| Crystal | System | Method | Remark | Result |
|---|---|---|---|---|
| H-covered Si(111) with one adatom bound to each topmost Si | etch step (*Si)SiH2(OH) + HCl(g) → *SiH + SiH2Cl(OH)(g) (HCl breaking the last Si-Si back bond), lateral cell size: 1.15 nm² | transition-state theory on HSE06-D3(BJ)//r2SCAN+rVV10 with a CCSD(T) cluster correction | r2SCAN+rVV10 missed its lab check on barriers | log₁₀ of the barrier-crossing rate (s⁻¹ per free site) from the gas phase at 25 °C and 1 Torr -21.4; log₁₀ of the barrier-crossing rate (s⁻¹ per free site) from the gas phase at 250 °C and 1 Torr -11.3; log₁₀ of the barrier-crossing rate (s⁻¹ per free site) from the gas phase at 600 °C and 1 Torr -5.8; log base 10 of the per-second reaction rate constant of the adsorbed species at 25 °C -16.1; log base 10 of the per-second reaction rate constant of the adsorbed species at 250 °C -4.2; log base 10 of the per-second reaction rate constant of the adsorbed species at 600 °C 2.1 |
| OH-terminated α-cristobalite SiO$_2$(101), 4.9 single SiOH/nm² | reaction O-HfCl3* + MeOH → O-HfCl2(OMe)* + HCl (co-reactant's ligand exchange; following O-H* + HfCl4 → O-HfCl3* + HCl; the grafted Hf is bonded to one O and one OH of the surface), 1.63 nm² simulation cell | transition-state theory on r2SCAN+rVV10 | this method missed its lab check on barriers; the products lie above the transition state | log10 r (r in s⁻¹ per free site), from the gas phase at 1 Torr and 300 °C 2.4; log10 r (r in s⁻¹ per free site), from the gas phase at 1 Torr and 400 °C 2.2; log10[k(100 °C)/s⁻¹], starting from the adsorbed state 0.0; log10[k(200 °C)/s⁻¹], starting from the adsorbed state 2.7; log10[k(300 °C)/s⁻¹], starting from the adsorbed state 4.4; log10[k(400 °C)/s⁻¹], starting from the adsorbed state 5.6 |